Calculated properties

compound & symmetry & functional & remark & result \\
\hline
monoclinic RaAu2(SO4)4 & C2/m, monoclinic & r2SCAN & - & mean Bader charge (Ra) 1.82 e; mean Bader charge (Au) 1.32 e; mean Bader charge (S) 4.04 e; mean Bader charge (O) -1.29 e \\
rhombohedral MgSn(SO4)3 & R3c, rhombohedral & r2SCAN & - & mean Bader basin volume (Mg) 4.6 Å³; mean Bader basin volume (Sn) 9.5 Å³; mean Bader basin volume (S) 3.4 Å³; mean Bader basin volume (O) 16.3 Å³ \\
orthorhombic intermetallic Sc6IrGa2 & Immm, orthorhombic & r2SCAN & - & states at Fermi level with spin-orbit coupling 0.50 per eV per atom \\
triclinic C12H10O16Tb2 & P-1, triclinic & r²SCAN+rVV10 shifted to the HSE06 gap & 4f levels left out & onset of direct absorption at 1 per μm 4.72 eV; calculated onset above band gap 0.02 eV; onset of direct absorption at 10 per μm 4.79 eV; direct absorption at 589 nm 0.00 per μm; efficiency of an ideal solar cell 0.5 μm thick by direct absorption 0.0 % \\
rhombohedral intermetallic Sc2NiZn3 & R-3m, rhombohedral & r2SCAN & - & bulk modulus 106 GPa \\
tetragonal intermetallic YPt9In2 & P4/mmm, tetragonal & r2SCAN & - & states at Fermi level with spin-orbit coupling 0.70 per eV per atom \\
trigonal platinum telluride PtTe2 & P-3m1, trigonal & r²SCAN+rVV10 & - & mean Bader basin volume (Pt) 21.1 Å³; mean Bader basin volume (Te) 26.9 Å³ \\
tetragonal BaCu4SbAs2 & P4/mmm, tetragonal & r2SCAN & - & colour CIELAB (L*) 66; colour CIELAB (a*) 5; colour CIELAB (b*) 11; colour CIELAB (C*) 12 \\
tetragonal intermetallic SrPd2Al9 & I41/amd, tetragonal & r2SCAN & - & interband ε2 (0.5 eV) 140; interband ε2 (0.75 eV) 76; interband ε2 (1 eV) 57; interband ε2 (1.25 eV) 47; interband ε2 (1.5 eV) 39; interband ε2 (2 eV) 26 \\
monoclinic rubidium americium bromide Rb2AmBr6 & C2/m, monoclinic & r²SCAN+rVV10 & - & electron mass (along b) 1.5 m_e; electron mass (at 9° from the normal to the bc plane) 3.9 m_e; electron mass (at 9° from c) 20 m_e \\
monoclinic lithium iron chloride LiFe2Cl6 & C2, monoclinic & r²SCAN+U+rVV10 & - & hole mass (along c) 12 m_e \\
orthorhombic titanium tantalum boride TiTaB4 & Immm, orthorhombic & r2SCAN & - & mean Bader charge (Ti) 1.50 e; mean Bader charge (Ta) 1.55 e; mean Bader charge (B) -0.76 e \\